Computed values

At the HSE level, ReSi23O48 [P1] shows a computed band gap of 2.37 eV.
At the HSE level, KTP-type silver titanyl phosphate shows a computed band gap of 4.29 eV.
According to HSE, Mo2ScO6 [P42/mnm] has a computed band gap of 0.00 eV.
At the QSGW level, ZnNa2GeO4 [Pc] shows a computed band gap of 7.44 eV.
At the r²SCAN level, Hf20Si16C [C2] (no spin) shows a computed band gap of 0.00 eV.
At the r²SCAN level, In2Cs3Br7 [I4/mmm] shows a computed band gap of 0.00 eV.
At the r²SCAN level, IrTcHf2 [Fm-3m] shows a computed band gap of 0.00 eV.
According to HSE, Ga8HfC7 [R-3m] has a computed band gap of 0.56 eV.